First-principles data

Within r²SCAN+rVV10, rock-salt SnP (Fm-3m) is found to have an E_f of -0.04 eV atom⁻¹.
La3Ga (Pm-3m) was studied in PBEsol, where its E_f equals -0.29 eV atom⁻¹.